Simulation summary

At the r2SCAN on r2SCAN+rVV10 geometries level, a free-standing (1̄11) slab of monoclinic (P21/c) Hf₀.₅Zr₀.₅O₂ with 6 cation layers (Hf and Zr in alternate planes, with 2 H2O taken up on each face, doped with 2 N for O and 1 O vacancy per 44 Å² cell, dopants in the middle layers) (remark: not checked against measurements) shows a nitrogen incorporation energy with uptake of NH₃ and release of H₂O of 3.231 eV per N.

According to r2SCAN+rVV10, the reaction Ta-N + NH3 → Ta-NH2 + H-N of one molecule with one Ta-N bond in Ta₃N₅ (amorphous) (one representative 2.06 Å bond, the attacked tantalum having 5 N neighbours and the leaving N having 4 Ta neighbours at 100°, 112° and 134° from the bond, in the reacted configuration) (remark: a learned potential made the glass; other bonds change too; the attacked bond doesn't fully break) has a separation between the Ta under attack and the departing N of 2.12 Å, a Ta–N distance (attacked atom to the molecule's N) of 2.56 Å, a distance between the N of the molecule and the transferred H of 3.39 Å and a distance of the transferred hydrogen atom from the leaving nitrogen atom of 1.04 Å.

At the r2SCAN with a full core hole level, an O atom (neighbours In at 2.06 Å (which has 5 O), In at 2.07 Å (5 O), In at 2.07 Å (6 O); 2.51 Å from the defect) at an O vacancy (charge 0; the missing O was bonded to 4 In; nearest metals In at 1.9 Å, In at 2.0 Å, In at 2.4 Å, In at 2.5 Å and In at 3.6 Å) in a-In₂O₃ (smeared by 1 eV, energy axis anchored to the peak position measured for ZnO) (remark: such values missed their lab check; a learned potential made the glass; it may ionize in a larger cell) shows an E_onset (O K-edge, σ = 0.25 Mb) of 531.31 eV, an O K-edge XAS centroid (528–548 eV) of 538.30 eV, an oxygen K-edge absorption peak energy (1st of 4 peaks) of 532.6 eV, an O K-edge absorption peak energy (2nd of 4 peaks) of 536.7 eV, a photon energy at the 3rd of 4 O K-edge absorption maxima of 539.5 eV and an O K-edge XANES peak energy (peak 4 of 4) of 543.3 eV.

At the HSE06 on r2SCAN geometries level, an O atom (neighbours Ga at 1.83 Å (which has 4 O), Zn at 1.89 Å (4 O), Zn at 1.90 Å (4 O); 2.83 Å from the defect) at an O vacancy holding one H (charge +1; as H on metal; the missing O was bonded to 2 Ga and 1 Zn; nearest metals Ga at 1.7 Å, Zn at 3.0 Å, Ga at 3.0 Å, Ga at 3.2 Å and Ga at 3.5 Å) in non-crystalline Ga-Zn oxide of metal composition Ga:Zn = 2:1 (remark: such values missed their lab check; a learned potential made the glass; includes a lasting rearrangement of the glass) shows a C_Q(¹⁷O) of 3.60 MHz and an asymmetry ηQ of the quadrupole coupling tensor of 0.85.

According to r2SCAN+rVV10 on r2SCAN geometries, cleavage through a sheet of S on N sites in the (10-10) plane of TaN (P-6m2) (WC-type structure, 2.95 S per nm² or 1 per 4 primitive cells of the plane, neutral cell, cut between atomic planes 1.70 Å apart, with N outermost on one side and Ta on the other) (remark: not checked against measurements; r2SCAN probably overstates the clean faces' magnetism; the clean faces are a reconstruction, which may need heat to form) has an E_seg per S atom (bulk → relaxed cleavage surface, negative values weaken cohesion) of -3.64 eV, a relative change in relaxed work of separation with respect to the pure crystal of -34.9 % and a relaxed cleavage energy (sum over both faces) of 3.21 J/m^2.

At the LAK + defect scattering theory level, a single additional Mo atom in Al-Mo compound Al₈Mo₃ (C2/m, No. 12) (on the Al sublattice, displacing the host Al, monoclinic cell with β = 101°) (remark: not checked against measurements; only the initial slope, as a whole at.% may add far less; may not be converged with the cell's size; less reliable, as a host atom has left its site) shows a Δρ0,avg/c in the dilute limit of 11800 μΩ cm per at.%.

According to r2SCAN on HSE06 geometries, a substitutional vanadium impurity at the titanium site in anatase titania (I4₁/amd, No. 141) (charge -1, spin 1, about C2v symmetry, nucleus: O with 2 Ti at 1.88 to 1.95 Å and 1 V at 1.97 Å, 1.97 Å from the atom with the most spin, mean of 2 alike) (remark: the sign means little, as η is near 1) has an oxygen-17 quadrupole coupling constant (QCC) of -1.27 MHz.

According to r2SCAN+rVV10, the etch step *NH + HCl(g) → Cl (on 1 Ga) + *NH-H (HCl splitting its H-Cl bond; once the site has reacted with 1 HCl) on bare (101̄0) surface of GaN (periodic slab with a lateral area of 0.99 nm²) has a calculated E_gap (thin slab, incl. surface states, before reaction) of 1.99 eV and a calculated Eg (thin slab with surface states, after the step, any gaseous product desorbed) of 2.04 eV.

At the r2SCAN meta-GGA level, an O atom (bonded to 4 In; 3.46 Å from the defect) at an O vacancy with one H 4.1 Å away (charge -1; as H on metal; the missing O was bonded to 1 In and 2 Ga; the metals nearest to the vacant site are In at 1.6 Å, In at 1.6 Å, In at 2.9 Å, In at 3.2 Å and Ga at 3.5 Å) in non-crystalline In-Ga oxide of metal composition In:Ga = 2:1 (remark: not checked against measurements; a learned potential made the glass; metals trap two of the electrons, and in HSE06 such forms are almost never as stable as charge +1; without the cell's charged background, about 0.2 eV higher per unit of positive charge; with the core hole its sign may differ) shows an initial-state chemical shift of the O 1s binding energy from its mean in the defect-free film of -0.15 eV and an initial-state chemical shift of the O 1s XPS binding energy from the same atom's defect-free value of -0.16 eV.

According to r2SCAN meta-GGA, an O atom (bonded to 2 In and 1 Ga; 2.79 Å from the defect) at an O vacancy holding one H (charge -1; as H on metal; the missing O was bonded to 1 In and 2 Ga; nearest metals Ga at 1.6 Å, In at 1.7 Å, Ga at 2.1 Å, In at 3.5 Å and In at 3.6 Å) in amorphous In-Ga-Zn oxide (In:Ga:Zn = 4:1:1) (remark: such values missed their lab check; a learned potential made the glass; it may ionize in a larger cell; metals trap two of the electrons, and in HSE06 such forms are almost never as stable as charge +1) has a C_Q(¹⁷O) of 3.46 MHz and an asymmetry ηQ of the quadrupole coupling tensor of 0.80.

At the r2SCAN meta-GGA level, an Sb atom dissolved interstitially in amorphous SiBCN with 8% H content (defect charge +4, energetically preferred site of each cell, arithmetic mean over cells) (remark: the glass is a bond-switching model; the guest binds to a flaw of the glass in some cells) shows a Bader charge of Sb of 1.16 e and a total magnetic moment of 1 μB.

According to DD-r2SCAN, a substitutional magnesium impurity at the silicon site complexed with a carbon interstitial (Mg_Si–Cᵢ) in 4H-silicon carbide (k-type Si site, M = 0 μB (q = +2), M = 1 μB (q = +1), metastable structure at q = +1) (remark: the same atoms are lower as another defect; such values missed their lab check) has a vertical optical emission energy, conduction band to defect, charge +2 before capture of 1.89 eV, a vertical excitation energy from the defect level to the CBM, initial charge state +1 of 2.98 eV, a classical (Franck-Condon) emission energy for radiative hole capture at charge +1 of 0.52 eV and a vertical optical ionization energy, hole to the valence band, initial charge state +2 of 1.61 eV.

According to HISS, a substitutional copper impurity at the germanium site (Cu_Ge) in rutile germanium oxide (P4₂/mnm, No. 136) (spin magnetic moments of 2 and 1 μB in charge states -1 and -2, respectively) has an offset ΔQ of the potential energy curve minima for charge states -1 and -2 of 1.14 amu^½ Å and a maximum displacement of any atom between the q = -1 and q = -2 geometries of 0.10 Å.

According to rev-vdW-DF2, the reaction Hf(cyclo[CCHCHCHCH])(Cp)* → Hf(Cp)* + cyclo[CCHCHCHCH]* on Si-terminated HfSi(210) (axes b < c < a) (remark: this method puts whole depositions too far uphill) has a reaction energy for separately adsorbed reactants and products of 0.30 eV.

According to LAK on r2SCAN geometries, an O atom (bonded to 1 In, 1 Ga and 2 Zn; 2.63 Å from the defect) at an O vacancy (charge 0; the missing O was bonded to 1 In, 1 Ga and 2 Zn; nearest metals Ga at 1.4 Å, Zn at 1.6 Å, Zn at 1.7 Å, In at 2.7 Å and Zn at 3.3 Å) in amorphous In-Ga-Zn oxide (In:Ga:Zn = 5:1:6) (remark: such values missed their lab check; a learned potential made the glass) has a C_Q(¹⁷O) of -2.45 MHz.

At the r2SCAN meta-GGA level, an O atom (bonded to 3 In and 1 Ga; to 2 In and 1 Ga without the defect; 2.74 Å from the defect) at interstitial H (charge -1; as H on metal; nearest metals Ga at 1.6 Å, Ga at 2.9 Å, In at 3.0 Å, Zn at 3.5 Å and Ga at 3.5 Å) in a-In–Ga–Zn–O with cation ratio In:Ga:Zn = 3:2:1 (remark: such values missed their lab check; a learned potential made the glass; usually not the lowest form at this charge) shows a C_Q(¹⁷O) of 1.53 MHz and an asymmetry ηQ of the quadrupole coupling tensor of 0.89.

According to HSE06 ΔSCF on r2SCAN+rVV10 geometries, an O atom (in C6H14O3V; bonded to V) of the adsorbed product of the step Si-H* + VO(OiPr)3 → Si-VO(OiPr)2* + iPrOH on Si(100)-(2×1), with one H on each dimer atom (coverage 0.85 per nm²) (remark: not checked against measurements; the product may have lower forms; less sure, as electrons probably drifted into a level that the hole pulls down) has a core-level O 1s binding-energy shift (relative to O bonded to V in gaseous VO(OiPr)3) of -1.44 eV.

At the rev-vdW-DF2 level, an ordered monolayer of the amine C6H7N (R-NH2 → RNH2*, R = phenyl) on bare Ta(110) (4.35 molecules per nm², 2 per cell) (remark: this kind of calculation missed its lab check; not every molecule is bonded to the surface; a ring has leant over, and binds through its carbons) shows a d_SAM (top uncoated-surface atom to top adsorbate atom, excl. H) of 4.6 Å.

According to DD-r2SCAN, a vacancy of Cd next to interstitial H in zinc-blende CdTe (F-43m) (in its lowest form at each charge) (remark: not checked against measurements) has a lowest principal value of the elastic dipole tensor for q = -1, EF = E_VBM (positive = expansive) of -5.4 eV, a median eigenvalue of Pij for q = -1 and EF = Ev (positive = lattice expansion) of -4.2 eV and a largest eigenvalue of the defect force-dipole tensor at charge -1, with the Fermi level at the valence band edge (positive when the defect expands the lattice) of -4.2 eV.

At the HSE06 hybrid DFT level, a substitutional silicon impurity at the zirconium site complexed with a substitutional titanium impurity at the zirconium site (Si_Zr–Ti_Zr) in monoclinic zirconium oxide (charge -1, spin 1/2, about C1 symmetry, nucleus: Si with 4 O at 1.64 to 1.71 Å and 1 Ti at 2.84 Å, part of the defect, 2.84 Å from the atom with the most spin) (remark: the isotropic part lacks core polarization) shows a ²⁹Si A-tensor principal component of least magnitude of -4.36 MHz, a median-magnitude eigenvalue of A(²⁹Si) of -4.67 MHz and a largest-magnitude principal value of the ²⁹Si hyperfine tensor of -6.37 MHz.

According to ωB97M-V//r2SCAN+rVV10, the etch reaction SnF4(s) + 2 H2(g) → SnH2F2(g) + 2 HF(g) of bulk SnF4 (I4/mmm) (remark: only r2SCAN+rVV10 has a lab check's verdict) has an overall reaction energy per removed atom of 2.26 eV.

At the r2SCAN+rVV10 level, wurtzite GaN with Lu on 33.3% of the cation sites ((0001) film at +2% biaxial strain, one quasi-random Ga32Lu16N48 cell, lowest unconstrained path found for polarization reversal in 48 formula units) (remark: not checked against measurements) shows a polarisation switching barrier of 67.0 meV per formula unit.

At the r2SCAN meta-GGA level, substitutional sulfur complexed with a carbon interstitial (S_C–Cᵢ) in carbon (Fd3̄m, No. 227) (lowest-energy configuration for each charge state) shows a lowest principal value of the elastic dipole tensor for q = +1, EF = E_VBM (positive = expansive) of 25.0 eV, a median eigenvalue of Pij for q = +1 and EF = Ev (positive = lattice expansion) of 44.0 eV and a largest eigenvalue of the defect force-dipole tensor at charge +1, with the Fermi level at the valence band edge (positive when the defect expands the lattice) of 75.3 eV.

At the harmonic transition-state theory on optB88-vdW//rev-vdW-DF2 level, BH₂N(C(CH₃)(NCH₃))(CH₃)* → Me-amd* + BH₂* on the Ru(101̄1) surface (Me-amd: N,N'-dimethylacetamidinate) (remark: the same calculation in rev-vdW-DF2 missed its lab check on barriers; a lower, chelated state may have been missed) shows a log₁₀ of the forward rate constant kf (s⁻¹) at 200 °C of 1.9, a log₁₀ of the forward rate constant kf (s⁻¹) at 300 °C of 4.0 and a log₁₀ of the forward rate constant kf (s⁻¹) at 400 °C of 5.4.